wz-ZnO with Y and compensating vacancies on 4.17% and 2.08% of the cation lattice sites, respectively, fully relaxed, single Zn₄₅Y₂O₄₈ SQS by HSE06 (remark: not checked against measurements) → k_t² 8.3 %
Ca-Si co-doped wurtzite GaN with 16.7% Ca and 16.7% Si on the cation sites, (0001) layer biaxially strained by 0%, one Ga₃₂Ca₈Si₈N₄₈ quasirandom cell, no configurational averaging by PBEsol (remark: not checked against measurements) → k_t² 1.9 %
wurtzite ZnS with Mg on 50% of the cation sites, stress-free, one quasi-random Zn24Mg24S48 cell by r2SCAN+rVV10 (remark: not checked against measurements) → k_t² 2.5 %
Be-Ti co-doped wurtzite AlN with 4.17% Be and 4.17% Ti on the cation sites, fully relaxed, single Al₄₄Be₂Ti₂N₄₈ SQS by r2SCAN+rVV10 (remark: this method missed its lab check) → k_t² 7.0 %
Be-Zr co-doped wurtzite GaN with 4.17% Be and 4.17% Zr on the cation sites, fully relaxed, single Ga₄₄Be₂Zr₂N₄₈ SQS by PBEsol (remark: not checked against measurements) → k_t² 1.8 %
Ca-Si co-doped wurtzite GaN with 8.33% Ca and 8.33% Si on the cation sites, (0001) layer biaxially strained by 0%, one Ga₄₀Ca₄Si₄N₄₈ quasirandom cell, no configurational averaging by r²SCAN (remark: not checked against measurements) → k_t² 1.6 %
wurtzite AlN with Mg on 25% of the cation sites and Hf on 25% of the cation sites, with the dopants filling adjacent basal planes in turn, stress-free, Al24Mg12Hf12N48 cell by PBEsol (remark: the same calculation in r2SCAN+rVV10 missed its lab check) → k_t² 9.8 %
wurtzite GaN with Ca on 16.7% of the cation sites and Zr on 16.7% of the cation sites, (0001) film at -2% biaxial strain, one quasi-random Ga32Ca8Zr8N48 cell by r2SCAN+rVV10 (remark: not checked against measurements) → k_t² 2.8 %
wz-ZnO with Ga and compensating vacancies on 12.5% and 6.25% of the cation lattice sites, respectively, fully relaxed, single Zn₃₉Ga₆O₄₈ SQS by HSE06 (remark: not checked against measurements) → k_t² 8.3 %
wz-ZnO with Sc and compensating vacancies on 8.33% and 4.17% of the cation lattice sites, respectively, fully relaxed, single Zn₄₂Sc₄O₄₈ SQS by r²SCAN (remark: not checked against measurements; functionals disagree widely) → k_t² 18.5 %